DFT results

Formula & Space group & System & Method & Remark & Result \\
\hline
CsIrSe2 & R3m, #160 & - & SevenNet-l3i5 (machine-learned potential) & - & frequency of the lowest Γ-point optical mode (negative values denote imaginary frequencies) 50.71 cm⁻¹ \\
NiCuTe & F-43m & - & HISS+SOC & - & frequency of the lowest Γ-point optical mode (negative values denote imaginary frequencies) 121.4 cm⁻¹ \\
ClFRb & I4/mmm, #139 & - & PET-MAD-S 1.6 (machine-learned potential) & - & frequency of the lowest Γ-point optical mode (negative values denote imaginary frequencies) 44.70 cm⁻¹ \\
FeMn2Ti3 & P4/mmm, #123 & biaxial ε_∥ = -1.5%, (001) plane & PET-OMat-S (machine-learned potential) & - & frequency of the lowest Γ-point optical mode (negative values denote imaginary frequencies) 110.1 cm⁻¹ \\
CoFe2 & P-3m1, #164 & biaxial ε_∥ = +1.5%, (0001) plane & EAM (force field) & - & frequency of the lowest Γ-point optical mode (negative values denote imaginary frequencies) 137.6 cm⁻¹ \\
Ge3Sn & P3m1, #156 & - & r2SCAN & metallic, and in good metals electrons carry most of the heat; the lattice part leaves out scattering by electrons, so may be too high & frequency of the lowest Γ-point optical mode (negative values denote imaginary frequencies) 34.30 cm⁻¹; c-axis lattice thermal conductivity at room temperature 3.776 W/(m·K); directionally averaged lattice thermal conductivity at room temperature without isotope scattering 7.946 W/(m·K) \\
rocksalt BrNa & Fm-3m, #225 & -2% uniaxial deformation along [110] & PBEsol & - & frequency of the lowest Γ-point optical mode (negative values denote imaginary frequencies) 135.5 cm⁻¹ \\
Ba2CdIn & Fm-3m, #225 & in the Ba2ZnIn lattice & r2SCAN & - & frequency of the lowest Γ-point optical mode (negative values denote imaginary frequencies) 53.65 cm⁻¹ \\
Ru2GaGe & Fm-3m & - & r2SCAN & - & frequency of the lowest Γ-point optical mode (negative values denote imaginary frequencies) 172.6 cm⁻¹ \\
CdCsSb & P4/nmm, #129 & in the CsCdAs lattice & PET-MAD-S 1.6 (machine-learned potential) & - & frequency of the lowest Γ-point optical mode (negative values denote imaginary frequencies) 45.26 cm⁻¹ \\
BiCu2Sn4 & R-3m, #166 & - & PBEsol & - & frequency of the lowest Γ-point optical mode (negative values denote imaginary frequencies) 46.29 cm⁻¹ \\
Sn4SSeTe2 & R-3m & at 1.5 GPa & r2SCAN & - & frequency of the lowest Γ-point optical mode (negative values denote imaginary frequencies) -49.24 cm⁻¹ \\
As2AuGe & C2/m, #12 & biaxial ε_∥ = +0.75%, (010) plane & PBEsol & - & frequency of the lowest Γ-point optical mode (negative values denote imaginary frequencies) 50.88 cm⁻¹ \\
AgLiO4Sr2 & P4/mmm, #123 & - & PBEsol & - & frequency of the lowest Γ-point optical mode (negative values denote imaginary frequencies) 100.4 cm⁻¹ \\
Rh2PtCuAl4 & R-3m & - & r2SCAN & - & frequency of the lowest Γ-point optical mode (negative values denote imaginary frequencies) 85.88 cm⁻¹ \\
Al5TaTiZr & P4/mmm, #123 & - & PBEsol & - & frequency of the lowest Γ-point optical mode (negative values denote imaginary frequencies) 137.2 cm⁻¹; phonon-limited in-plane resistivity ρ_ab at room temperature 14.43 uOhm cm; c-axis resistivity due to electron-phonon scattering at room temperature 30.14 uOhm cm; λ_ep 0.184; average distance an electron travels between collisions at room temperature 11.77 nm \\
CuInTi2 & P4/mmm, #123 & - & PBEsol & - & frequency of the lowest Γ-point optical mode (negative values denote imaginary frequencies) 105.4 cm⁻¹ \\
Ir6SiGe & I-42m & +2.25% uniaxial strain along [001] & HSE06 & - & frequency of the lowest Γ-point optical mode (negative values denote imaginary frequencies) 67.00 cm⁻¹ \\
CoNiZnZr & F-43m, #216 & -0.5% uniaxial deformation along [111] & HSE06 & - & frequency of the lowest Γ-point optical mode (negative values denote imaginary frequencies) 166.3 cm⁻¹ \\
MoNiPtTa & Pmmm, #47 & - & HSE06 & - & frequency of the lowest Γ-point optical mode (negative values denote imaginary frequencies) 115.0 cm⁻¹ \\
Cl4K2Se & I4/mmm, #139 & in the K2TeCl4 lattice & vdW-DF2 & - & frequency of the lowest Γ-point optical mode (negative values denote imaginary frequencies) 56.55 cm⁻¹ \\
ilmenite O3SnZn & - & +1.2% uniaxial deformation along [0001] & rigid-ion Morse (force field) & - & frequency of the lowest Γ-point optical mode (negative values denote imaginary frequencies) 124.0 cm⁻¹ \\
Br4KRb2Tl & P2/m, #10 & - & LDA & - & frequency of the lowest Γ-point optical mode (negative values denote imaginary frequencies) 28.08 cm⁻¹ \\
H6K2Ti & P-62m, #189 & - & WC & - & frequency of the lowest Γ-point optical mode (negative values denote imaginary frequencies) 86.90 cm⁻¹ \\